DFT results

| crystal | space group | functional | result |
|---|---|---|---|
| Nb4Ti5 | Fmmm | r2SCAN meta-GGA | density 6.458 g/cc; mean distance to the closest neighbouring atom 2.775 angstrom; length of lattice vector a 4.555 angstrom; unit-cell edge length b 9.882 angstrom; c lattice constant 13.96 angstrom; mean Ti–neighbor distance (8 nearest neighbors) 2.843 angstrom |
| TiSiGe | Pm | r2SCAN meta-GGA | density 5.438 g/cc; mean distance to the closest neighbouring atom 2.542 angstrom; mean Si–neighbor distance (8 nearest neighbors) 2.644 angstrom; mean Ge–neighbor distance (8 nearest neighbors) 2.641 angstrom |